With r2SCAN, we obtain for a freestanding sheet of Bi₃SbTe₆ (in-plane strain: -1.5%, biaxial) an ionization energy of 5.21 eV.

Calculations on In₂CS in P3m1 with PET-OMAD-S (machine-learned potential) yield an energy of formation of 0.26 eV/atom.

Calculations on GaAl₂PAs₂ in P3m1 ((0001) biaxial strain, ε∥ = +2%, ε⊥ = 0) with PBEsol (remark: without LO-TO splitting) yield a top optical phonon of 384 cm-1.

Calculations on calcite-type cadmium carbonate (-1.2% biaxial strain parallel to (101̄0)) with HSE06@PBE yield a calculated smallest direct gap of 5.301 eV.

With PBE+D3(BJ), we obtain for MoSSe in P6̄m2 an energy of formation of -0.83 eV/atom.

Calculations on Mo₄TiN₅ in R3̄m (cell parameters taken from Zr₄TiN₅) with PBEsol yield a density of states within about 0.2 eV of the Fermi level of 0.650 states/eV per atom.

With LDA, we obtain for Fe₂PtCo in I4/mmm a net moment of 1.70 μB/atom.

With MACE-MPA-0 (machine-learned potential), we obtain for Sr₂MgIrO₆ in Fm3̄m an energy of formation of -2.21 eV/atom.